Simulation summary

a shorted capacitor of wurtzite AlN (0001) between Al(111) electrodes, 8 cation planes thick, fcc Al strained to fit the film, abrupt single-domain model, polarized from bottom to top, with one N moved from the film's outermost layer into the electrode at the bottom interface, one per 58 Å², neutral cell
functional: LDA on r2SCAN+rVV10 geometries
remark: not checked against measurements; an electrode reconstructed
energy to move that N into the electrode: 1.65 eV